DFT results

When Mn3Sn2V(PO4)6 (R3) is calculated with DFT-HSE06, the calculated band gap is 2.28 eV.

We ran DFT-HSE06 on Ga2BiSb (I-42d) and found that its calculated band gap is 0.00 eV.

We ran DFT-HSE06 on La2MnTiS6 (P21/c) and found that its calculated band gap is 1.72 eV.

When Er3CuGeS7 (P63) is calculated with DFT-r2SCAN (remark: 4f levels left out), the calculated band gap is 2.04 eV.